First-principles data

* aqueous cleavage of the Si-O bond of Si(CH3)3-OSi(OH)3 (a cluster model of a silylated oxide or low-k film) by HF with H3PO4, direct mechanism with no adduct intermediate, 3 additional explicit waters, preformed etchant complex at 1 mol/L: ωB97M-V/SMD//B3LYP-D4 (remark: this method missed its lab check) Gibbs energy of the reactant complex relative to the separated reactants (25 °C) 14.3 kJ/mol, Gibbs energy of the transition state relative to the separated reactants (Si-F forms, Si-O breaks and 2 H transfers, 25 °C) 91.4 kJ/mol, Gibbs energy of the product complex relative to the separated reactants (25 °C) 9.4 kJ/mol
* neutral As atom interacting with a neutral Os atom in vacuum, lowest-energy electronic solution found, vs. two non-interacting atoms: scalar-relativistic CCSD(T) (remark: not checked against measurements) interaction energy (0.6 Å apart) 1552.6 eV, interaction energy (0.7 Å apart) 858.8 eV, interaction energy (0.8 Å apart) 506.2 eV, interaction energy (0.9 Å apart) 310.7 eV
* otherwise bare NiSi(010) slab (Pnma, with b the smallest lattice parameter) carrying 7.1 F adatoms per nm², removal of one surface atom as NiF2(g), 1.13 nm² surface cell: RPBE//r²SCAN+rVV10 (remark: not checked against measurements; a rebuilt layer, which a real surface needn't reach; an upper bound; the starting surface has a lower form) removal energy (at the easiest site found, with any ligands taken from the surface) 5.23 eV
* cation-codoped polar orthorhombic ZrO2 containing Gd (12.5% of cation sites) and Ta (12.5% of cation sites), zero external stress, single Zr24Gd4Ta4O64 SQS cell, concerted ferroelectric switching via tetragonal geometry: HSE06 on r²SCAN+rVV10 geometries (remark: 4f levels left out) calculated band gap (at the transition state) 5.35 eV
* an adlayer of NO on Si-terminated hexagonal MoSi2(10-11), 1.07 nm² cell: RPBE//rev-vdW-DF2 (remark: not checked against measurements) mean adsorption energy per adsorbate (negative if bound) (1.9 per nm²) -1.59 eV, mean adsorption energy per adsorbate (negative if bound) (2.8 per nm²) -1.50 eV
* CH3-terminated amorphous SiO2 (4.1 Si-CH3 nm⁻²), Zr atom (in Cl3Zr; bonded to 3 Cl, and to O of the surface) of reacted ZrCl4 (split into Cl3Zr (on O) and Cl (on Si)), at a coverage of 0.69/nm²: HSE06 ΔSCF on r²SCAN+rVV10 geometries (remark: not checked against measurements; one small patch, and a learned potential made the glass; other products may be lower; less sure for a transition metal in a compound) core-level Zr 3d5/2 binding-energy shift (relative to Zr bonded to 4 Cl in gaseous ZrCl4) -1.46 eV
* monoclinic ZrO2 in P21/c, Se on O's site, on the 4e site with 3 Zr + 1 O neighbours at a mean 2.21 Å: G₀W₀@r²SCAN + r²SCAN relaxation energies (remark: the host's gap may be too narrow; the carriers probably lie mostly on the host's atoms; not converged with the cell's size; not checked against measurements) transition level above valence band (+2/0) 2.33 eV
* organosilicate glass (SiCOH) with two methyl groups to three Si (modelled as Si27C18O45H54), one Cl2 molecule, at one cell's lowest site, centred 1.96 Å from the nearest atom of the undisturbed glass, closest contact Cl to H 2.74 Å, at rest: r²SCAN+rVV10 (remark: the glass is a bond-switching model; for the intact gas, which may also react with the glass) harmonic wavenumber of the guest with the glass held still (highest mode) 530 cm-1, harmonic wavenumber of the guest with the glass held still (2nd highest mode) 140 cm-1, harmonic wavenumber of the guest with the glass held still (3rd highest mode) 100 cm-1, harmonic wavenumber of the guest with the glass held still (4th highest mode) 80 cm-1, harmonic wavenumber of the guest with the glass held still (5th highest mode) 80 cm-1, harmonic wavenumber of the guest with the glass held still (6th highest mode) 50 cm-1
* GaAs, v_Ga–v_As pair, charge +1, spin 1/2, about Cs symmetry, nucleus: As with 3 Ga at 2.45 Å, with the most spin: HSE06 hybrid DFT (remark: sensitive to the k-mesh; the isotropic part lacks core polarization; in a test radical the isotropic part was over 25% off the all-electron value) principal ⁷⁵As hyperfine value (smallest in size) 222 MHz, principal ⁷⁵As hyperfine value (middle in size) 225 MHz, principal ⁷⁵As hyperfine value (largest in size) 694 MHz
* CH3CH* → CH3* + CH* on Al-terminated Al3Ta(110): rev-vdW-DF2 (remark: not checked against measurements) reaction energy (each species adsorbed separately) 0.22 eV
* gaseous C2F5I, name: pentafluoroiodoethane: B2GP-PLYP-D3(BJ)//ωB97X-D3(BJ) (remark: not checked against measurements; spin-contaminated) anion vertical detachment energy 3.06 eV
* Hf0.5Zr0.5O2 in the tetragonal P42/nmc structure with Sc replacing 12.5% of the cations, charge-balanced by vacancies on 3.12% of the O sites, stress-free, Hf14Zr14Sc4O62 SQS supercell, one configuration: HSE06 on r²SCAN+rVV10 geometries (remark: not checked against measurements) highest filled level relative to the polar Pca21 phase's (aligned at the anions) -0.08 eV, lowest empty level relative to the polar Pca21 phase's (aligned at the anions) 0.39 eV
* Si nitride Si-N bond cleavage by NH2O⁻ (Si(OH)3-NHSiH3 cluster, aqueous phase), extra explicit waters: 3, etchant: 1 M, mechanism: associative: LC-ωPBE-D3(BJ)/SMD//B3LYP-D4 (remark: this method missed its lab check) Gibbs energy of the reactant complex relative to the separated reactants (25 °C) -14.2 kJ/mol, Gibbs energy of the first transition state relative to the separated reactants (Si-O forms, 25 °C) 24.6 kJ/mol, Gibbs energy of the first intermediate relative to the separated reactants (adduct, 25 °C) -4.5 kJ/mol, Gibbs energy of the second transition state relative to the separated reactants (H transfer, 25 °C) 38.8 kJ/mol, Gibbs energy of the second intermediate relative to the separated reactants (adduct, 25 °C) 32.9 kJ/mol, Gibbs energy of the product complex relative to the separated reactants (25 °C) -25.2 kJ/mol
* CoBr3⁻(g) → CoBr2(g) + Br⁻(g): ωB97M-V//ωB97X-D3(BJ) (remark: not checked against measurements) dissociation energy at 0 K 2.45 eV
* amorphous HfO2 with 6.7 OH per 100 Å² of surface, reaction Hf(NEtMe)4 → HfC12H32N4(H)* (in which the surface's O-H bond parts, with what it took from the surface in brackets; Hf(NEtMe)4 = tetrakis(ethylmethylamido)hafnium) at a full inhibitor layer of trimethoxy(propyl)silane (bound by Si(nPr)(OMe)3 + H* → SiC5H13O2* + CH4O; 2.5 per nm²), less one molecule per cell,, 1.19 nm² supercell: r²SCAN+rVV10 (remark: one patch of a glass that a learned potential made) reacting N-H distance at the transition state 1.34 Å, reacting O-H distance at the transition state 1.21 Å, reacting Hf-O distance at the transition state 4.32 Å
* H-terminated Si0.5Ge0.5(100)-(2×1) surface with one H per dimer atom, etch step (*Si)2(*SiH)GeH + HCl(g) → (*Si)2GeHCl + *SiH2 (HCl breaking the Ge-Si dimer bond), one Ge at the site coordinated before the step to H at 1.54 Å and Si at 2.40, 2.41 and 2.44 Å, 1.22 nm² simulation cell: ωB97M-V//r²SCAN+rVV10 (remark: not checked against measurements; one random arrangement of the alloy) adsorption energy before reaction (negative if bound) -0.16 eV, reaction energy (from the separated reactants to the product) -0.68 eV